First-principles data

Q: What does r²SCAN give for tetragonal ZnRuN₂ (space group I4̄2d, tetragonal)?
A: The formation enthalpy is 0.20 eV per atom.

Task: estimate the r²SCAN+U result for tetragonal Cu₃VO₄ (copper(I) vanadate) (space group I4̄2m, tetragonal).
Answer: formation enthalpy -1.28 eV per atom

Q: What does r²SCAN+rVV10 give for tetragonal NaZr₂In₃ (space group P4/mmm, tetragonal)?
A: The formation enthalpy is -0.32 eV per atom.

Q: What does r²SCAN+rVV10 give for InRh12Sb10Se13 (space group P1)?
A: The formation enthalpy is -0.61 eV per atom.

Task: estimate the r²SCAN result for La2AlB10 (space group I-4m2).
Answer: formation enthalpy -0.56 eV per atom

Q: What does r²SCAN give for trigonal V₄C₂H (space group P3̄m1, trigonal)?
A: The formation enthalpy is -0.52 eV per atom.

Q: What does r²SCAN give for monoclinic NaCaBiMoO₆ (space group P2₁, monoclinic)?
A: The formation enthalpy is -2.19 eV per atom.

Task: estimate the r²SCAN result for orthorhombic RbKTa₂Te₂O₁₂ (space group Imm2, orthorhombic).
Answer: formation enthalpy -2.14 eV per atom

Q: What does r²SCAN give for orthorhombic MnFe₂Ge₂ (space group Pmma, orthorhombic)?
A: The formation enthalpy is -0.05 eV per atom.

Q: What does r²SCAN give for cubic LiTiZn₂ (space group Fm3̄m, cubic)?
A: The formation enthalpy is -0.12 eV per atom.

Q: What does r²SCAN give for cubic Sm₃Fe₄Ge₁₃ (space group Pm3̄n, cubic) (nonmagnetic calculation)?
A: The formation enthalpy is -0.20 eV per atom.

Q: What does r²SCAN give for Sm3Y2Pt2Pb (space group I-42m)?
A: The formation enthalpy is -0.94 eV per atom.

Q: What does r²SCAN give for rhombohedral RbKSi₄O₉ (space group R3, rhombohedral)?
A: The formation enthalpy is -2.83 eV per atom.

Q: What does r²SCAN+rVV10 give for orthorhombic KCuS (space group Cmcm, orthorhombic)?
A: The formation enthalpy is -0.82 eV per atom.

Task: estimate the r²SCAN result for tetragonal Nb₂O₅ (niobia) (space group I4/m, tetragonal).
Answer: formation enthalpy -2.79 eV per atom
When Nb2O5 (phase not stated) is measured, the formation enthalpy is -454 kcal/mol (298 K).

Task: estimate the HSE06 result for rhombohedral GaCr₃O₆ (space group R3, rhombohedral).
Answer: formation enthalpy -2.24 eV per atom

Task: estimate the r²SCAN result for orthorhombic Y₂Mn₃Al₉ (space group Cmcm, orthorhombic).
Answer: formation enthalpy -0.38 eV per atom

Q: What does r²SCAN+rVV10 give for cubic Pd₃CuIn₄ (space group Im3̄m, cubic)?
A: The formation enthalpy is -0.42 eV per atom.

Q: What does r²SCAN+rVV10 give for Rb2SiSb2 (space group Ibam)?
A: The formation enthalpy is -0.40 eV per atom.

Q: What does r²SCAN give for tetragonal ZnBe₃Te₄ (space group P4̄m2, tetragonal)?
A: The formation enthalpy is -0.48 eV per atom.

Q: What does r²SCAN give for Hf9C2N8 (space group P-1)?
A: The formation enthalpy is -1.70 eV per atom.

Task: estimate the r²SCAN result for triclinic Mg₄S₅Cl₆ (space group P1̄, triclinic).
Answer: formation enthalpy -1.47 eV per atom

Q: What does GGA-PBEsol give for tetragonal CoNi₂OsRhIr₂Pt₃ (space group P4mm, tetragonal)?
A: The formation enthalpy is -0.04 eV per atom.

Q: What does r²SCANh give for rhombohedral Ba₁₄AcBi₇In₆O₄₂ (space group R3̄, rhombohedral)?
A: The formation enthalpy is -2.18 eV per atom.